First-principles data

[DD-PBE0 on HSE06 geometries] monoclinic HfO2 in P2_1/c, defect pair of a Sr-on-Hf substitution and a Zr-on-Hf substitution (SrHf–ZrHf), charge -1, spin 1/2, about C1 symmetry: total spin population on the Hf atoms = -0.03 electrons, total spin population on the O atoms = 1.01 electrons, total spin population on the Sr atoms = 0.02 electrons, total spin population on the Zr atoms = 0.00 electrons
[HSE06] HfZrO4 in Pc, defect pair of a La-on-Hf substitution and a Ta-on-Hf substitution (LaHf–TaHf), polar orthorhombic phase, Hf and Zr in alternate (001) planes, charge -1, spin 1/2, about C1 symmetry: total spin population on the Hf atoms = 0.01 electrons, total spin population on the La atoms = 0.01 electrons, total spin population on the O atoms = 0.24 electrons, total spin population on the Ta atoms = 0.68 electrons, total spin population on the Zr atoms = 0.07 electrons